compound & space group & case & method & remark & result \\
\hline
C8H4As2 & P21/c, monoclinic & - & r2SCAN+D3(BJ) & - & calculated VBM–CBM gap 1.59 eV \\
Ba1 Bi4 Cu2 & Cmmm, orthorhombic & -0.8% (010) biaxial strain & rev-vdW-DF2 & - & near-Fermi-level density of states (DOS, window half-width ≈ 0.2 eV) 0.510 states/eV per atom; E(ε) − E(0) 1.016 meV/atom; average in-plane normal stress (+ tensile, − compressive) -0.694 GPa \\
F6 Ti1 Y1 & Fm-3m, cubic & +1% (110) biaxial strain & HSE & - & magnetization M 0.12 Bohr magnetons per atom \\
As2 Fe3 O8 & P-1, triclinic & +1% (001) biaxial strain & PET-OMat-S (machine-learned potential) & - & E(ε) − E(0) 0.790 meV/atom; average in-plane normal stress (+ tensile, − compressive) 0.967 GPa \\
C3H3ClN2O3 & P21/m & - & rVV10 & doubtful & direction-averaged hole mass m_h (harmonic mean) 4.031 m0 \\
C4H6S4 & P21/c & - & r2SCAN+D3(BJ) & - & formation energy per atom -0.05 eV atom⁻¹ \\
H4 I3 N1 Sn1 & R3, rhombohedral & - & r²SCAN & - & formation energy per atom -0.56 eV atom⁻¹ \\
Fe1 Ga2 Mn1 Ni4 & P4/mmm, tetragonal & - & LDA & - & formation energy per atom -0.24 eV atom⁻¹ \\
P1 Pb1 Pt5 & P4/mmm, tetragonal & - & r²SCAN & - & formation energy per atom -0.27 eV atom⁻¹ \\
Au1 Sb2 U1 & P4/nmm, tetragonal & +2% (001) biaxial strain & HSE & - & near-Fermi-level density of states (DOS, window half-width ≈ 0.4 eV) 0.468 states/eV per atom \\
Co1 Mo1 Ni2 Si4 W1 & C2, monoclinic & at 16 gigapascals & r²SCAN & - & cell volume per atom 12.9 Å³/atom \\
O & P42/mnm & - & r²SCAN & - & magnetization M 1.00 Bohr magnetons per atom \\